Q: What does DD-PBE0 on HSE06 geometries give for an O interstitial adjacent to a Sn substitutional on Si in low quartz (silica) (charge +2, spin 1, about C1 symmetry, nucleus: Sn with 5 O at 1.88 to 2.39 Å, part of the defect, 3.42 Å from the atom with the most spin) (remark: the isotropic part lacks core polarization)?
A: The isotropic ¹¹⁹Sn hyperfine coupling constant A_iso is 5.03 MHz and the anisotropic ¹¹⁹Sn hyperfine coupling constant b (A∥ = a + 2b) is -0.79 MHz.

Task: estimate the HSE06 result for a vacancy on the O sublattice adjacent to an Al substitutional on Sn in rutile tin dioxide in P42/mnm (charge +2, spin 1/2, about Cs symmetry, nucleus: Sn with 6 O at 2.02 to 2.26 Å, 2.26 Å from the atom with the most spin) (remark: the isotropic part lacks core polarization).
Answer: isotropic ¹¹⁹Sn hyperfine coupling constant A_iso 74.8 MHz and anisotropic ¹¹⁹Sn hyperfine coupling constant b (A∥ = a + 2b) 4.37 MHz

Task: estimate the DD-PBE0 on HSE06 geometries result for interstitial Fe adjacent to substitutional Sn in diamond cubic silicon in Fd-3m (charge +1, spin 3/2, about C2v symmetry, nucleus: Sn with 4 Si at 2.53 to 2.61 Å and 1 Fe at 2.76 Å, part of the defect, 2.76 Å from the atom with the most spin) (remark: the isotropic part lacks core polarization).
Answer: isotropic ¹¹⁹Sn hyperfine coupling constant A_iso -22.8 MHz and anisotropic ¹¹⁹Sn hyperfine coupling constant b (A∥ = a + 2b) -30.6 MHz

Q: What does PBEsol on HSE06 geometries give for interstitial H adjacent to a Sn substitutional on Hf in monoclinic hafnium oxide (charge 0, spin 1/2, about C1 symmetry, nucleus: Sn with 6 O at 2.05 to 2.34 Å, part of the defect and with the most spin) (remark: this charge is never the stable one; the isotropic part lacks core polarization)?
A: The isotropic ¹¹⁹Sn hyperfine coupling constant A_iso is -23181 MHz and the anisotropic ¹¹⁹Sn hyperfine coupling constant b (A∥ = a + 2b) is -53.8 MHz.

Q: What does DD-PBE0 on HSE06 geometries give for Sn on Ga's site next to interstitial F in InGaZnO4 in P2/m (Ga and Zn ordered in rows, charge +1, spin 1/2, about Cs symmetry, nucleus: Sn with 5 O at 2.01 to 2.11 Å and 1 F at 2.07 Å, part of the defect, 4.28 Å from the atom with the most spin) (remark: the isotropic part lacks core polarization)?
A: The isotropic ¹¹⁹Sn hyperfine coupling constant A_iso is 21.2 MHz and the anisotropic ¹¹⁹Sn hyperfine coupling constant b (A∥ = a + 2b) is -0.86 MHz.

Q: What does HSE06 give for a Sn substitutional on Si in beta-silicon nitride in P63/m (charge -1, spin 1/2, about Cs symmetry, nucleus: Sn with 4 N at 2.03 to 2.11 Å, part of the defect and with the most spin) (remark: this charge is never the stable one; the isotropic part lacks core polarization)?
A: The isotropic ¹¹⁹Sn hyperfine coupling constant A_iso is -11450 MHz and the anisotropic ¹¹⁹Sn hyperfine coupling constant b (A∥ = a + 2b) is -201 MHz.